Calculated properties

rVV10 gives Cu2SnCl6 (No. 148) (remark: doubtful: the gap is so narrow that the bands may be inverted) an electron effective mass m* of 0.21 m0.
GGA-PBEsol gives Ge substituting for In (next to 2 As, 1 P and 1 Sb) in In8PAs6Sb (Fmm2) (1 in 16) (remark: doubtful) a ΔE_sub of 0.8 eV.
LDA gives a 2D form of MgSn3O4 an E_vac − E_VBM of 5.2 eV.
r²SCAN predicts that PdNi2 (No. 164) has a calculated VBM–CBM gap of 0.0 eV.
r²SCAN gives the (010) surface of ordered Ta0.5Nb0.5Ge2 (No. 12) (10.1 Å thick film) a surface formation energy of 2.0 J m-2.
vdW-DF3-opt2 gives a Sc-for-Zn substitution in indium gallium zinc oxide (InGaZnO4) (No. 160) (1 out of 4) a calculated maximum gap around the Fermi energy of 1.418 eV and a calculated occupied-unoccupied gap of 0.000 eV. Experimentally, undoped InGaZnO4 (R-3m) has a band gap of 3.5 eV (single crystal).
DD-RSH-CAM gives LiLaO2 (P4/nmm) a calculated VBM–CBM gap of 3.8 eV.
mBEEF gives an Au-for-Ta substitution in anti-CdI2-type ditantalum carbide (1 out of 18) (remark: doubtful: it includes the strain energy of another functional's geometry) a ΔE_sub of 3.1 eV.
HSE predicts that the (001) surface of CaMg4Pd2 (No. 136) (8.8 Å thick film) has a work function Φ of 3.6 eV.
r2SCAN+D3(BJ) gives a neutral Te vacancy defect (site 2 of 6) in HfZrPtTe6 (No. 156) (36-atom supercell, elemental reference states) an energy of formation of 3.6 eV.
OFR2 gives neutral Al on the Pt site in RhPtNiAl3 (No. 99) (24-atom supercell, elemental reference states) (remark: doubtful: it includes the strain energy of another functional's geometry) an energy of formation of 1.9 eV.
GGA-PBEsol gives V3Mo2 (No. 166) a lowest optical-branch frequency at the BZ center (negative for an imaginary mode) of 207.8 cm^-1.
GFN1-xTB (tight binding) predicts that Sb substituting for W in NbW2MoS8 (Imm2) (1 in 4) (remark: doubtful: it relaxed to a cell whose proportions differ from the given one's by over 8%) has an electronic DOS in a window of about ±0.4 eV centered on the Fermi energy of 0.561 states/eV per atom.
HISS predicts that InGaAlN3 (No. 186) has a calculated maximum gap around the Fermi energy of 2.872 eV and a calculated occupied-unoccupied gap of 2.872 eV.
HSE gives a Cl-for-P substitution in wurtzite boron monophosphide (1 out of 36) a calculated maximum gap around the Fermi energy of 0.744 eV and a calculated occupied-unoccupied gap of 0.000 eV. As measured, undoped BP (zinc blende, F-43m) has a band gap of 2.0 eV.
GGA-PBEsol predicts that a neutral C interstitial defect in Hf3TaN4 (No. 25) (32-atom supercell, elemental reference states) has an energy of formation of 4.2 eV.
GGA-PBEsol gives an Ag-for-Mg substitution (6-fold site) in Mg2Mo3O8 (No. 186) (1 out of 4) (remark: doubtful: a label or description may not fit the structure that was computed) an electronic DOS in a window of about ±0.4 eV centered on the Fermi energy of 0.281 states/eV per atom.
GGA-PBEsol gives Y4AgZn (No. 123) an electronic DOS in a window of about ±0.2 eV centered on the Fermi energy of 1.418 states/eV per atom.
GGA-PBEsol predicts that Pd substituting for Mg in geikielite (MgTiO3) (R-3) (1 in 8) has a ΔE_sub of 6.2 eV.
r²SCAN predicts that an Y-for-vanadium substitution in ilmenite-type CuVO3 (No. 148) (1 out of 8) has a cell spin magnetic moment of 2 μ_B and a highest spin moment of any atom of 0.411 μ_B.
TM predicts that the (100) surface of Ga8Al3 (No. 12) (4.3 Å thick film) (remark: doubtful) has an electronic DOS in a window of about ±0.2 eV centered on the Fermi energy of 0.474 states/eV per atom.
LDA predicts that PbSnSTe (No. 8) has a harmonic average of the effective mass of holes over crystal directions of 0.176 m0.
r2SCAN+SOC predicts that a Cd-for-Al substitution (3-fold site) in D011 nickel trialuminide (1 out of 24) has an electronic DOS in a window of about ±0.4 eV centered on the Fermi energy of 0.282 states/eV per atom.
r²SCAN gives a neutral Ag vacancy defect in Ti4CoAg (No. 123) (24-atom simulation cell) an average outward relaxation of the first-neighbor shell around the defect of -0.012 Å and a largest displacement of a host atom of 0.023 Å.
r²SCAN gives Cu4Al3GaO8 (C2/m) a mass per unit volume of 5.437 g/cm^3, an average nearest-neighbor distance of 1.878 Å, a lattice parameter a of 23.25 Å, a b-axis length of 2.874 Å, a lattice parameter c of 4.986 Å and a β angle of the conventional unit cell of 102.4 °.
r2SCAN+D3(BJ) predicts that a 2D form of NpSeO5 (No. 11) (1 ML) (remark: doubtful) has a cleaving energy of 0.4 J m-2.
r2SCAN+rVV10 predicts that Rb2KOCl (No. 63) has a calculated maximum gap around the Fermi energy of 1.472 eV and a calculated occupied-unoccupied gap of 1.472 eV.
TM gives a Li-for-Pt substitution (next to 3 Pt and 3 Te) in Pt2Te3 (No. 12) (1 out of 12) an electronic DOS in a window of about ±0.4 eV centered on the Fermi energy of 0.368 states/eV per atom.
WC gives zirconium digermanide (ZrGe2) (No. 180) an electronic DOS in a window of about ±0.4 eV centered on the Fermi energy of 0.453 states/eV per atom.
GGA-PBEsol gives the (110) surface of Mg4TiPt5 (No. 123) (4.1 Å thick film) a work function Φ of 4.1 eV.
r2SCAN+SOC predicts that LaZn3Ge (No. 42) has a calculated VBM–CBM gap of 0.0 eV.
r2SCAN-L gives a Zn-for-Pd substitution in LaPdP (No. 194) (1 out of 8) (remark: doubtful) an electronic DOS in a window of about ±0.4 eV centered on the Fermi energy of 0.500 states/eV per atom.